{"formula": "hydroxylated monoclinic HfO2(-111) (2.3 terminal and 2.3 bridging OH per nm²) with OH replaced by Cl at 3.1 per nm²", "case": "recoil ejection of Hf from the surface, kick along the outward normal to the Hf atom, which has 5 Hf-O and 2 Hf-Cl bonds to the surface and lies 1.83 Å below the highest atom, 1.31 nm² cell at 0 K, one trajectory after a recoil of 20.13 eV, the departing fragment being the kicked atoms with any ligands that hung on them, less any that have broken away", "xc": "r²SCAN molecular dynamics", "kinetic energy of the leaving fragment in the normal direction, t = 11.8 fs [eV]": 18.09, "kinetic energy of the leaving fragment in the normal direction, t = 23.8 fs [eV]": 14.18, "kinetic energy of the leaving fragment in the normal direction, t = 37.3 fs [eV]": 10.43, "kinetic energy of the leaving fragment in the normal direction, t = 53.8 fs [eV]": 6.93, "kinetic energy of the leaving fragment in the normal direction, t = 74.8 fs [eV]": 3.45, "kinetic energy of the leaving fragment in the normal direction, t = 104.8 fs [eV]": 1.37}
{"formula": "reconstructed a-SiO2 surface with free OH groups, further modified with 5.5 HF per nm²", "case": "recoil ejection of SiF2 from the surface, SiF2 given 19.89 eV along the outward surface normal as one unit, bound by 2 Si-O bonds, Si 2.10 Å beneath the top atom, 1.45 nm² cell, T = 0 K, one MD run, leaving fragment counted as the kicked atoms and any ligands that stayed on them, without those that detached", "xc": "r²SCAN molecular dynamics", "remark": "a learned potential made the glass", "kinetic energy of the leaving fragment in the normal direction, t = 72.84 fs [eV]": 2.52, "kinetic energy of the leaving fragment in the normal direction, t = 95.34 fs [eV]": 1.40, "kinetic energy of the leaving fragment in the normal direction, t = 119.34 fs [eV]": 1.10, "kinetic energy of the leaving fragment in the normal direction, t = 152.34 fs [eV]": 0.87}
{"formula": "rearranged form of bare monoclinic ZrO2(001)", "case": "recoil ejection of Zr from the surface, kick along the outward normal to the Zr atom, which has 5 Zr-O bonds to the surface and lies 0.92 Å below the highest atom, 1.07 nm² cell at 0 K, one trajectory after a recoil of 12.57 eV, the departing fragment being the kicked atoms with any ligands that hung on them, less any that have broken away", "xc": "r²SCAN molecular dynamics", "remark": "may be off, as the trajectory didn't conserve energy well", "kinetic energy of the leaving fragment in the normal direction, t = 110.25 fs [eV]": 1.50, "kinetic energy of the leaving fragment in the normal direction, t = 140.15 fs [eV]": 1.33, "kinetic energy of the leaving fragment in the normal direction, t = 174.64 fs [eV]": 0.84, "kinetic energy of the leaving fragment in the normal direction, t = 220.82 fs [eV]": 0.58}
{"formula": "monolayer MoS2 decorated with O at 8.6 per nm²", "case": "recoil ejection of SO from the surface, SO given 3.075 eV along the outward surface normal as one unit, bound by 2 S-O bonds, S 3.25 Å beneath the top atom, 1.40 nm² cell, T = 0 K, one MD run, leaving fragment counted as the kicked atoms and any ligands that stayed on them, without those that detached", "xc": "r²SCAN molecular dynamics", "remark": "may be off, as the trajectory didn't conserve energy well", "kinetic energy of the leaving fragment in the normal direction, t = 146.37 fs [eV]": 0.64, "kinetic energy of the leaving fragment in the normal direction, t = 179.37 fs [eV]": 0.43, "kinetic energy of the leaving fragment in the normal direction, t = 215.36 fs [eV]": 0.42, "kinetic energy of the leaving fragment in the normal direction, t = 263.36 fs [eV]": 0.24, "kinetic energy of the leaving fragment in the normal direction, t = 314.36 fs [eV]": 0.19, "kinetic energy of the leaving fragment in the normal direction, t = 377.36 fs [eV]": 0.10}